DFT results

zinc-blende Si0.5Ge0.5, manganese interstitial defect, an ordered alloy, charge 0, spin 3/2, about C3v symmetry, nucleus: Si with 4 Ge at 2.40 Å, 4.59 Å from the atom with the most spin, mean of 6 alike by r²SCAN on HSE06 geometries (remark: the ground state is unsure; the isotropic part lacks core polarization) → Fermi-contact hyperfine coupling a for silicon-29 1.08 MHz, anisotropic ²⁹Si hyperfine constant b (A∥ = a + 2b) -0.29 MHz
α-quartz silicon(IV) oxide (P3221), defect pair of a sodium interstitial defect and a hafnium substitutional on silicon, charge 0, spin 1/2, about C1 symmetry, nucleus: Si with 4 O at 1.58 to 1.64 Å, 3.52 Å from the atom with the most spin by PBEsol on HSE06 geometries (remark: this charge is never the stable one; the isotropic part lacks core polarization) → Fermi-contact hyperfine coupling a for silicon-29 -13.8 MHz, anisotropic ²⁹Si hyperfine constant b (A∥ = a + 2b) -0.69 MHz
elemental silicon, defect pair of substitutional bismuth and substitutional gold, charge +1, spin 3/2, about C3v symmetry, nucleus: Si with 3 Si at 2.34 Å and 1 Au at 2.41 Å, 2.41 Å from the atom with the most spin, mean of 3 alike by DD-PBE0 on HSE06 geometries (remark: the ground state is unsure; the isotropic part lacks core polarization) → Fermi-contact hyperfine coupling a for silicon-29 -18.5 MHz, anisotropic ²⁹Si hyperfine constant b (A∥ = a + 2b) -9.95 MHz
4H-carborundum, rhodium interstitial defect, 4H polytype, charge 0, spin 1/2, about C1 symmetry, nucleus: Si with 4 C at 1.85 to 2.01 Å and 1 Rh at 2.30 Å, 1.93 Å from the atom with the most spin by r²SCAN on HSE06 geometries (remark: the isotropic part lacks core polarization) → Fermi-contact hyperfine coupling a for silicon-29 14.4 MHz, anisotropic ²⁹Si hyperfine constant b (A∥ = a + 2b) 0.56 MHz
beta-Si3N4 (P63/m), Os on Si's site, charge +1, spin 1/2, about Cs symmetry, nucleus: Si with 4 N at 1.71 to 1.75 Å, 3.06 Å from the atom with the most spin, mean of 2 alike by HSE06 (remark: the isotropic part lacks core polarization) → Fermi-contact hyperfine coupling a for silicon-29 4.74 MHz, anisotropic ²⁹Si hyperfine constant b (A∥ = a + 2b) -0.47 MHz
ferroelectric orthorhombic hafnium(IV) oxide, defect pair of a silicon substitutional on hafnium and a scandium substitutional on hafnium, charge -2, spin 1/2, about C1 symmetry, nucleus: Si with 3 O at 1.68 to 1.70 Å, part of the defect and with the most spin by r²SCAN on HSE06 geometries (remark: the electron may be partly the host's own; the isotropic part lacks core polarization) → Fermi-contact hyperfine coupling a for silicon-29 -1676 MHz, anisotropic ²⁹Si hyperfine constant b (A∥ = a + 2b) -58.6 MHz
HfSiO4 (I41/amd), B on Si's site next to F on O's site, charge +1, spin 1/2, about Cs symmetry, nucleus: Si with 4 O at 1.62 to 1.63 Å, 3.2 Å from the atom with the most spin by DD-PBE0 on HSE06 geometries (remark: the isotropic part lacks core polarization) → Fermi-contact hyperfine coupling a for silicon-29 1.30 MHz, anisotropic ²⁹Si hyperfine constant b (A∥ = a + 2b) -0.35 MHz
monoclinic ZrO2 (P21/c), C on O's site next to Si on Zr's site, charge -1, spin 1/2, on the O site with 4 Zr at a mean 2.21 Å, about C1 symmetry, nucleus: Si with 3 O at 1.66 to 1.73 Å and 1 C at 1.86 Å, part of the defect, 1.86 Å from the atom with the most spin by HSE06 (remark: this charge is never the stable one; the isotropic part lacks core polarization) → Fermi-contact hyperfine coupling a for silicon-29 45.0 MHz, anisotropic ²⁹Si hyperfine constant b (A∥ = a + 2b) -1.41 MHz
sinoite (disilicon dinitride oxide), defect pair of nitrogen on the oxygen site and an aluminum substitutional on silicon, charge 0, spin 1, about C1 symmetry, nucleus: Si with 4 N at 1.69 to 1.75 Å, 1.75 Å from the atom with the most spin by r²SCAN on HSE06 geometries (remark: the isotropic part lacks core polarization) → Fermi-contact hyperfine coupling a for silicon-29 26.6 MHz, anisotropic ²⁹Si hyperfine constant b (A∥ = a + 2b) -0.26 MHz